Ru$_{2}$CoNi in #187, neutral Ni$_{Ru}$, relative to the pure elements, supercell of 36 atoms
functional: GGA-PBEsol
ΔE$_{f}$: -0.11 eV

Al$_{3}$B$_{2}$As$_{5}$(11$\bar{2}$0) slab in #160, 5.6-Å-thick slab
functional: HSE
mean nearest-neighbour distance: 2.155 Å
slab thickness d between the centres of the outermost atoms: 4.629 Å
minimum distance between any two atoms: 1.771 Å

ZrTi$_{3}$Te$_{8}$ in #166, atomically thin sheet, layer count 2
functional: rVV10
cleavage energy: 0.42 J/m²

CaNi$_{2}$P$_{4}$(010) slab in #70, 11.5-Å-thick slab
functional: HSE
remark: doubtful: it includes the strain energy of another functional's geometry
surface energy per unit area: 0.98 J/m²

Ga$_{6}$NP$_{2}$As$_{3}$ in #5, neutral As$_{i}$, relative to the pure elements, supercell of 36 atoms
functional: GGA-PBEsol
ΔE$_{f}$: 2.97 eV

TiCuAl$_{4}$ in #139, Zr$_{Ti}$, substitution level 1/4
functional: r²SCAN
a-axis length: 6.423 Å
lattice parameter c: 5.529 Å
mean dopant-site bond length (CN = 10): 2.735 Å
relative change in volume per atom: 2.993 %

NbCrPt$_{14}$ in #2
functional: r²SCAN
magnetization M: 0.15 μ_B/atom

Co2AgCu in R-3m
functional: r²SCAN
N(E) within ~0.2 eV of E$_{F}$: 0.503 states/eV per atom
⟨v$_{F}$⟩: 5.441 10⁵ m/s
spin polarization near the Fermi level: -46.83 %
largest local magnetic moment (spin contribution): 1.980 μB

Hf$_{4}$Bi$_{2}$SbP in #164
functional: HSE
remark: doubtful: it includes the strain energy of another functional's geometry
formation energy from the elements: -0.64 eV atom⁻¹

Y$_{3}$Pd$_{12}$Ag in #123, neutral Ag$_{Y}$ (site 2 of 2), relative to the pure elements, supercell of 32 atoms
functional: r²SCAN+rVV10
ΔE$_{f}$: 3.50 eV

CoNiCu in #99
functional: EAM (force field)
mean atomic volume: 11.3 Å³/atom

HfPd$_{2}$Cu, (100) thin film, film thickness ca. 8 Å, Miller indices {110} in the underlying tetragonal lattice, Li substitution at the outermost Cu positions
functional: HSE
computed bandgap: 0.00 eV

AuAlGeSe$_{4}$ in #5
functional: GGA-PBEsol
mean atomic volume: 24.1 Å³/atom

Ru$_{5}$Pt$_{2}$(010) slab in #71, 3.8-Å-thick slab
functional: HSE
remark: doubtful: it includes the strain energy of another functional's geometry
surface energy per unit area: 2.86 J/m²

SrZnOTe(100) slab in #36, 6.4-Å-thick slab
functional: r²SCAN+rVV10
computed minimum direct band gap: 2.576 eV

CuIn in I4/m
functional: HSE
remark: doubtful: it includes the strain energy of another functional's geometry
formation energy from the elements: 0.05 eV atom⁻¹

Ti$_{5}$PtZn$_{2}$ in #12, Ga$_{Zn}$, substitution level 1/8
functional: GGA-PBEsol
energy of substitution: -0.67 eV

PtSbSe(11$\bar{2}$0) slab in #156, 7.8-Å-thick slab
functional: GGA-PBEsol
surface energy per unit area: 0.94 J/m²

CaNi$_{4}$O$_{8}$ in #166, Si$_{O}$ (site 1 of 2), substitution level 1/16
functional: r²SCAN
remark: doubtful: a label or description may not fit the structure that was computed
energy of substitution: -4.38 eV

MgLaZnIn in #216
functional: r²SCAN
a-axis length: 7.322 Å
crystallographic density D$_{x}$: 5.810 g/cm^3
mean nearest-neighbour distance: 3.171 Å
minimum distance between any two atoms: 3.171 Å

Ti2FeCoSb2 in P-4m2, neutral Fe-on-Sb antisite, 24-atom cell
functional: r²SCAN
remark: doubtful
N(E) within ~0.4 eV of E$_{F}$: 0.408 states/eV per atom
spin polarization near the Fermi level: -27.33 %
total spin moment per cell: 6.417 μB
largest local magnetic moment (spin contribution): 3.080 μB

PtPd2Al in Fmmm, neutral Pt-on-Al antisite, 32-atom cell
functional: r²SCAN+rVV10
N(E) within ~0.4 eV of E$_{F}$: 0.693 states/eV per atom

Sc$_{4}$PS$_{4}$ in #87, neutral V$_{P}$, relative to the pure elements, supercell of 36 atoms
functional: HSE
remark: doubtful: it includes the strain energy of another functional's geometry
ΔE$_{f}$: 3.39 eV

Hf$_{4}$SnS$_{10}$ in #12, atomically thin sheet, 1 layer thick
functional: rev-vdW-DF2
VBM depth below vacuum: 6.62 eV